Computed values

Compound, Space group, Theory, Remark, Result
CaNiS2, Cmcm, HSEsol, doubtful, calculated lowest direct bandgap 1.124 eV
Sr2CaF6, Immm, r²SCAN, -, conduction-band effective mass 0.54 m0